1. La-Y-Au compound La₃Y₂Au₃ [Immm, no. 71], (001) facet, thickness t = 10.9 Å: r2SCAN electronic density of states near the Fermi level (within about 0.2 eV) 1.361 states/eV per atom
2. Ca2MgTe2S [Immm]: SevenNet-0 (machine-learned potential) compression modulus 43 GPa
3. HfGe (hafnium germanide) [Fm3̄m, no. 225], Al_Ge center, substitution level 1/16: r2SCAN electronic density of states near the Fermi level (within about 0.4 eV) 0.241 states/eV per atom
4. Hf-Zr-Mo-Rh compound HfZrMoRh [P4mm, no. 99], Mo_Rh⁰ center, simulation box of 32 atoms: r2SCAN electronic density of states near the Fermi level (within about 0.4 eV) 0.805 states/eV per atom